{"compound": "RhAl", "space_group": "Pm-3m", "system": "interstitial P, under 1 bar each of PH3 and H2, if no compound forms", "method": "RPBE on rescaled r²SCAN geometries", "remark": "not checked against measurements; the small cell strains the interstitial, raising its energy", "log10 of the solubility in P atoms per host atom (100 °C)": -69.0, "log10 of the solubility in P atoms per host atom (400 °C)": -37.7, "log10 of the solubility in P atoms per host atom (800 °C)": -23.1}
{"compound": "Ni3Al", "space_group": "Pm-3m", "system": "interstitial P, under 1 bar each of PH3 and H2, if no compound forms", "method": "PBEsol on rescaled r²SCAN geometries", "remark": "not checked against measurements; run without spin, though r2SCAN would give the crystal moments; beyond the dilute limit, so only a formal value", "log10 of the solubility in P atoms per host atom (100 °C)": -0.1, "log10 of the solubility in P atoms per host atom (400 °C)": -0.2, "log10 of the solubility in P atoms per host atom (800 °C)": -0.1}